{"compound": "zinc-blende InP", "space_group": "F-43m", "system": "Be on In's site next to Sn on In's site, charge 0, Cs symmetry", "method": "r²SCAN", "Be–P separation averaged over 4 neighbours of the defect's beryllium atom (64-site supercell, single-k-point sampling) [angstrom]": 2.278, "total spin moment m_spin [μ_B]": 0}